Simulation summary

| crystal | space group | case | functional | result |
|---|---|---|---|---|
| ordered Cd0.5Mg0.5S | P3m1 | - | DFT (PBEsol) | bulk modulus 60 GPa |
| ZnBeSeTe | R3m | +3% uniaxial strain along [0001], other dimensions held | DFT (PBEsol) | mean distance to the nearest neighbour 2.352 Å; shortest distance from Zn to its first shell of neighbours 2.462 Å; longest distance from Zn to its first shell of neighbours 2.671 Å |